Simulation summary

B adatom on the Al-terminated (100) surface of RuAl by rev-vdW-DF2 => Bader charge on the adsorbate (net) -2.22 e, ΔΦ upon adsorption (1 adsorbate per 1.07 nm²) 0.62 eV, highest unscaled harmonic adsorbate frequency ω_max 500 1/cm
Ni(cyclo[CCHCHCHCH])(NO) adsorbed on Si-terminated NiSi2(111) by rev-vdW-DF2 => Bader charge on the adsorbate (net) -2.24 e, ΔΦ upon adsorption (1 adsorbate per 1.15 nm²) -0.19 eV, highest unscaled harmonic adsorbate frequency ω_max 3152 1/cm
Ni(111) with adsorbed CH₂C(C)C by rev-vdW-DF2 => Bader charge on the adsorbate (net) -0.77 e, ΔΦ upon adsorption (1 adsorbate per 0.85 nm²) -0.43 eV, highest unscaled harmonic adsorbate frequency ω_max 3160 1/cm
Hf(OtBu)4 adsorbed on hydroxylated anatase TiO2(001), with 4.7 terminal OH per nm², undissociated, 0.39 molecules/nm² by r2SCAN+rVV10 (remark: the real surface's reconstruction is left out; at best metastable, as a reacted form is lower in r2SCAN+rVV10) => Bader charge on the adsorbate (net, positive for electron loss) 0.12 e, adsorption-induced vacuum level shift -0.78 eV
Rh(111) with adsorbed CF₃C(O)₂CHC(CF₃)O by rev-vdW-DF2 => Bader charge on the adsorbate (net) -1.41 e, ΔΦ upon adsorption (1 adsorbate per 1.57 nm²) 0.48 eV, highest unscaled harmonic adsorbate frequency ω_max 3050 1/cm
SiH3 adsorbed on Mo(110) precovered with 3.6 Br per nm², 1.12 nm² cell by rev-vdW-DF2 (remark: an adsorbed state may be short-lived) => Bader charge on the adsorbate (net) -0.57 e, adsorption-induced work function shift Δφ 0.02 eV, highest unscaled harmonic adsorbate frequency ω_max 2149 1/cm
Ru(0001) with adsorbed Ru(CH₂CHCHCH) by rev-vdW-DF2 => Bader charge on the adsorbate (net) -0.41 e, ΔΦ upon adsorption (1 adsorbate per 1.02 nm²) -0.72 eV, highest unscaled harmonic adsorbate frequency ω_max 3083 1/cm
HCl adsorbed on Si-terminated CoSi2(111) precovered with 2.0 Co(Cp) per nm², 1.49 nm² cell by rev-vdW-DF2 => Bader charge on the adsorbate (net) -0.20 e, adsorption-induced work function shift Δφ 0.25 eV, highest unscaled harmonic adsorbate frequency ω_max 1521 1/cm
cobalt–CH₃CH(CH₃)NC(CH₃)NC(CH₃)CH₃ fragment on the Co/Si-terminated CoSi(100) surface by rev-vdW-DF2 => Bader charge on the adsorbate (net) -0.87 e, ΔΦ upon adsorption (1 adsorbate per 1.56 nm²) -1.00 eV, highest unscaled harmonic adsorbate frequency ω_max 3058 1/cm
SiH2(NHtBu)2 adsorbed on TiN(111), with a full layer of NH in the places of the next N, undissociated, 0.68 molecules/nm² by r2SCAN+rVV10 (remark: an idealized termination) => Bader charge on the adsorbate (net, positive for electron loss) 0.01 e, ΔWF on adsorption 0.24 eV
Ta(CH₃O)₄N adsorbate on an ε-TaN(101̄1) slab with N termination by rev-vdW-DF2 => Bader charge on the adsorbate (net) -1.28 e, ΔΦ upon adsorption (1 adsorbate per 1.96 nm²) -0.42 eV, highest unscaled harmonic adsorbate frequency ω_max 3046 1/cm
CH₃NH adsorbed on the Al/Rh-terminated RhAl(110) surface by rev-vdW-DF2 => Bader charge on the adsorbate (net) -0.61 e, ΔΦ upon adsorption (1 adsorbate per 1.01 nm²) -0.52 eV, highest unscaled harmonic adsorbate frequency ω_max 3349 1/cm
SiCl₄ on 1 ML OH-capped Si(111) (one OH atop each top Si), undissociated, 0.87 molecules/nm² by r2SCAN+rVV10 (remark: an idealized termination) => Bader charge on the adsorbate (net, positive for electron loss) 0.02 e, adsorption-induced vacuum level shift -0.03 eV
1-methoxy-2-methyl-2-propanol adsorbed on hydroxylated α-Al2O3(0001), with 15.3 bridging OH per nm², undissociated, 0.73 molecules/nm² by r2SCAN+rVV10 => Bader charge on the adsorbate (net, positive for electron loss) -0.03 e, adsorption-induced vacuum level shift -0.22 eV
β-phase Si₃N₄(0001) with 6.0 OH and 6.0 NH per square nanometre and B₂H₆ adsorbed on it, undissociated, 0.67 molecules/nm² by r2SCAN+rVV10 (remark: the surface is metastable, as it has a lower form) => Bader charge on the adsorbate (net, positive for electron loss) 0.02 e, adsorption-induced vacuum level shift -0.09 eV
acetic acid adsorbed on hydroxylated hexagonal La2O3(0001), with 10.0 OH per nm², coverage 0.83 per nm², intact by r2SCAN+rVV10 (remark: one of several forms of this termination; the surface is metastable, as it has a lower form; at best metastable, as a reacted form is lower in r2SCAN+rVV10; a bond of the surface opens) => Bader charge on the adsorbate (net, positive for electron loss) -0.29 e, adsorption-induced vacuum level shift 0.35 eV
SiH* on Si-terminated Mo₃Si(110) by rev-vdW-DF2 (remark: some starts fell apart, so it may be short-lived) => Bader charge on the adsorbate (net) -0.14 e, ΔΦ upon adsorption (1 adsorbate per 1.35 nm²) -0.03 eV, highest unscaled harmonic adsorbate frequency ω_max 2117 1/cm
SiCl adsorbed on Si-terminated hexagonal MoSi2(10-11) by rev-vdW-DF2 => Bader charge on the adsorbate (net) -0.12 e, ΔΦ upon adsorption (1 adsorbate per 1.07 nm²) 0.06 eV, highest unscaled harmonic adsorbate frequency ω_max 521 1/cm
GaMe3 adsorbed on bare W(110), coverage 0.88 per nm², intact by r2SCAN+rVV10 (remark: at best metastable, as a reacted form is lower in r2SCAN+rVV10) => Bader charge on the adsorbate (net, positive for electron loss) -0.47 e, ΔWF on adsorption -0.60 eV
SiClI₂ on the silicon-terminated PtSi(011) surface, Miller index referred to axes b < a < c by rev-vdW-DF2 (remark: a bond is so stretched that an adsorbate may be little more than its pieces) => Bader charge on the adsorbate (net) -0.67 e, ΔΦ upon adsorption (1 adsorbate per 1.58 nm²) -0.32 eV, highest unscaled harmonic adsorbate frequency ω_max 283 1/cm
HCl/F-covered AlN(0001), 3 F per 4 top Al, undissociated, 1.00 molecules/nm² by r2SCAN+rVV10 (remark: the slab has an unscreened polarization field; at best metastable, as a reacted form is lower in r2SCAN+rVV10; a bond of the surface opens) => Bader charge on the adsorbate (net, positive for electron loss) -0.02 e, adsorption-induced vacuum level shift 0.10 eV
SiH₂I on the silicon-terminated IrSi(011) surface, Miller index referred to axes b < a < c by rev-vdW-DF2 (remark: some starts fell apart, so it may be short-lived) => Bader charge on the adsorbate (net) 0.47 e, ΔΦ upon adsorption (1 adsorbate per 1.57 nm²) -0.26 eV, highest unscaled harmonic adsorbate frequency ω_max 2150 1/cm
Hf(NMe2)4 adsorbed on fluorinated β-Ga2O3(010), with 2.9 terminal F and 8.7 bridging F per nm², undissociated, 0.73 molecules/nm² by r2SCAN+rVV10 (remark: the surface is metastable, as it has a lower form; a bond of the surface opens) => Bader charge on the adsorbate (net, positive for electron loss) 0.50 e, adsorption-induced vacuum level shift -1.74 eV
TiCpCl2 adsorbed on Si-terminated C49-TiSi2(021) (axes a < c < b) by rev-vdW-DF2 (remark: the surface itself rearranges) => Bader charge on the adsorbate (net) -0.35 e, ΔΦ upon adsorption (1 adsorbate per 1.36 nm²) -0.70 eV, highest unscaled harmonic adsorbate frequency ω_max 3156 1/cm
cyclic CCHCHCHCHCH adsorbed on the Si-terminated TiSi(210) surface (lattice parameters b < c < a) by rev-vdW-DF2 => Bader charge on the adsorbate (net) -0.91 e, ΔΦ upon adsorption (1 adsorbate per 0.97 nm²) -0.68 eV, highest unscaled harmonic adsorbate frequency ω_max 3103 1/cm
benzotriazole adsorbed on bare NiAl(110), undissociated, 1.08 molecules/nm² by r2SCAN+rVV10 => Bader charge on the adsorbate (net, positive for electron loss) -0.33 e, ΔWF on adsorption -1.71 eV
BHI adsorbed on Cu(111) by rev-vdW-DF2 (remark: some starts fell apart, so it may be short-lived) => Bader charge on the adsorbate (net) -0.20 e, ΔΦ upon adsorption (1 adsorbate per 0.9 nm²) -0.29 eV, highest unscaled harmonic adsorbate frequency ω_max 2519 1/cm
AlMe3 adsorbed on hydroxylated bixbyite In2O3(111), with 3.4 bridging OH per nm², coverage 0.56 per nm², intact by r2SCAN+rVV10 (remark: at best metastable, as a reacted form is lower in r2SCAN+rVV10) => Bader charge on the adsorbate (net, positive for electron loss) 0.10 e, adsorption-induced vacuum level shift 0.34 eV
H2S adsorbed on Ir(111), with a quarter layer of O in fcc hollows (2×2), coverage 0.98 per nm², intact by r2SCAN+rVV10 => Bader charge on the adsorbate (net, positive for electron loss) 0.26 e, ΔWF on adsorption -0.71 eV
CH₃N(CH)CHCHN(CH₂)CH₂ adsorbed on Ni-terminated δ-Ni₂Si(100) (axes b < a < c) by rev-vdW-DF2 => Bader charge on the adsorbate (net) -0.32 e, ΔΦ upon adsorption (1 adsorbate per 1.05 nm²) -1.23 eV, highest unscaled harmonic adsorbate frequency ω_max 3098 1/cm
Pt(MeCp)Me3 adsorbed on bare monoclinic ZrO2(-111), undissociated, 0.75 molecules/nm² by r2SCAN+rVV10 => Bader charge on the adsorbate (net, positive for electron loss) 0.04 e, adsorption-induced vacuum level shift -0.79 eV
CF₂ on Cl-terminated Si₀.₅Ge₀.₅(100)-(2×1), with one Cl per dimer atom, undissociated, 0.82 molecules/nm² by r2SCAN+rVV10 (remark: one random arrangement of the alloy; at best metastable, as a reacted form is lower in r2SCAN+rVV10) => Bader charge on the adsorbate (net, positive for electron loss) -0.02 e, adsorption-induced vacuum level shift -0.14 eV